DFT results

Formula, Case, Theory, Remark, Result
a (111) superlattice of perovskite SrTiO3 and BaZrO3, "3 and 1 cation planes in turn, stress-free, space group R3, pseudocubic axes a ≤ b ≤ c", r2SCAN+rVV10, "this method missed its lab check; functionals disagree on how polar it is; the cell is polar, so this may be a frozen ferroelectric's response; omits the quantum motion that keeps real SrTiO3 non-polar", soft-mode frequency along a 32 cm-1; soft-mode frequency along b 33 cm-1; soft-mode frequency along c 33 cm-1; soft-mode share of the ionic permittivity along a 0.25; soft-mode share of the ionic permittivity along b 0.13; soft-mode share of the ionic permittivity along c 0.15
"borophosphosilicate glass (Si28B6P4O75, B:P:Si = 3:2:14)", "reaction B-O + H2 → B-H + H-O of one molecule with one B-O bond, at the bond with the lowest-energy activated complex found", r2SCAN+rVV10, "barely checked against measurements; the glass is a bond-switching model; probably about 0.2 eV too low, to judge by coupled cluster on molecules; the attacked bond doesn't fully break", activation barrier (from the molecule's lowest state beside the bond) 0.72 eV
polar orthorhombic (Pca21) ZrO2 with Lu on 18.8% of the cation sites and compensating vacancies on 4.69% of the O sites, "stress-free, one quasi-random Zr26Lu6O61 cell", r2SCAN+rVV10, the polar phase is strongly distorted, mean Born effective charge of Lu 3.88 e; mean Born effective charge of Zr 5.29 e; mean Born effective charge of O -2.64 e
polar Pca2₁ ZrO2 containing Sb on 6.25% of cation sites together with compensating O-site vacancies on 1.56% of O sites, "zero stress, single Zr30Sb2O63 SQS cell, homogeneous polarization switching with polar and spacer layers interchanged", r2SCAN+rVV10, this method missed its lab check; real films switch at far lower fields, intrinsic coercive field from the path's steepest slope (forward) 11.9 MV/cm; intrinsic coercive field from the path's steepest slope (backward) 8.1 MV/cm
W_4 adsorbed on Cl-covered α-cristobalite SiO2(101) (4.9 Cl/nm²), -, r2SCAN+rVV10, "this method missed its lab check; reactions weren't searched for, so a lower one may exist", "energy of a form that breaks surface bonds, relative to the lowest intact form -3.24 eV"
interfacial S at coincident Cu(001)/TiN(001), "lowest-energy site, one solute atom per 0.83 nm², 13:9 surface unit cell match, twist angle 33.7°, TiN strain 1.5% and 1.5%", r²SCAN, "an idealized interface, with no sites tried inside the TiN", shortest S-Cu distance from the solute 2.28 Å; shortest S-Ti distance from the solute 2.56 Å; shortest S-N distance from the solute 3.14 Å; Bader charge of the S solute -0.88 e; Voronoi volume of the S solute 13.0 Å³
the gas-phase dissociation WF5(NEt2) → WF4(NEt2) + F, -, B2GP-PLYP-D3(BJ)//ωB97X-D3(BJ), not checked against measurements, bond dissociation energy at 0 K 4.52 eV
Ti vacancy in a stack of monoclinic HfO2(010) between TiN(001) electrodes with 3.7 more O per nm², "outermost electrode layer at interface 1, site coordinated by 5 N + 1 O, 9.4×10¹³ cm⁻²", GGA-PBEsol, one site in one model; not checked against measurements, formation energy at the electrode's Fermi level (against hcp Ti) 5.01 eV
molybdenum (Mo), "V(Mo)-mediated In(Mo) diffusion, path: the lowest for long-range travel", r²SCAN, the same calculation in PBEsol missed its lab check, lowest principal value of the saddle's elastic dipole less the ground state's orientation average (positive if it expands the crystal) -3.0 eV; middle principal value of the saddle's elastic dipole less the ground state's orientation average (positive if it expands the crystal) 0.7 eV; highest principal value of the saddle's elastic dipole less the ground state's orientation average (positive if it expands the crystal) 4.2 eV
amorphous phase of MgSiO3, "reaction Si-O + H2O → Si-OH + H-O of one molecule with one Si-O bond, product structure from scission of a representative 1.62 Å bond in a 122° Si–O–Si bridge, target Si originally bound to 4 O, departing O to 2 Si", r2SCAN+rVV10, a learned potential made the glass; other bonds change too; the attacked bond doesn't fully break, distance from the attacked Si to the leaving O 1.83 Å; distance from the attacked Si to the molecule's O 1.88 Å; distance from the molecule's O to the transferred H 2.46 Å; distance from the leaving O to the transferred H 1.01 Å
the gas-phase dissociation H2S2 → SH + SH, parent molecule: disulfane, r2SCAN-D4//ωB97X-D3(BJ), not checked against measurements, bond dissociation energy at 0 K 2.63 eV
single Ni adatom on clean TiN(100), -, r2SCAN+rVV10, this method missed its lab check on metal adatoms; the program warned about an electronic state, adsorption energy from the free atom (negative if bound) -2.648 eV